formula; symmetry; system; functional; result
Pt2 Si1 Sr1; R3̄m; -; r2SCAN; net magnetic moment μ 0.0 μ_B/atom
Ta2ZnGa5; P-4m2; -; r2SCAN; ΔEf -0.2 eV/atom
magnesium telluride; F4̄3m; temperature: 300; Boltzmann equation in PET-MAD, on a structure that the potential relaxed and DFT didn't; "fractional contribution of the wave-like channel to κph at room temperature from the BTE using a machine-learning potential (MLP) 1.05 %; fraction of the scattering of heat-carrying phonons arising from four-phonon (4ph) processes at room temperature in a Boltzmann transport calculation with a machine learning interatomic potential (MLIP) 19.4 %; phonon mean-free-path at a normalised accumulated thermal conductivity of 0.5 at room temperature (Peierls–Boltzmann equation, ML interatomic potential) 163.9 nm; a-axis lattice thermal conductivity at room temperature (BTE, machine-learned potential) 17.16 W/(m·K); lattice thermal conductivity along the b axis at room temperature from the Boltzmann transport equation with a machine-learning potential 17.16 W/(m·K); MLIP-based BTE lattice thermal conductivity along c at room temperature 17.16 W/(m·K)"
Al1 Cu1 In2 O5; P6̄m2; -; HSE06; calculated energy band gap 2.0 eV
Mo6 W1 (112̄0) surface; R3̄m; -; r2SCAN+D4; electron work function 4.6 eV
Se2 Te1 Zr1; P2₁/m; -; r2SCAN+rVV10; "G-modulus 23 GPa; Young modulus 58 GPa"
Ag1 Au2 K1 Na2 Se3; C2/m; -; r2SCANh; ΔEf -0.8 eV/atom
Cd4SeS3; P-43m; -; r2SCAN+rVV10; volume 26 Å³/atom